According to r2SCAN, a neutral boron-on-phosphorus antisite (4-fold site) in rhombohedral InBP₂ in R3m (relative to the pure elements, supercell of 28 atoms) has an E_f of 1.3 eV.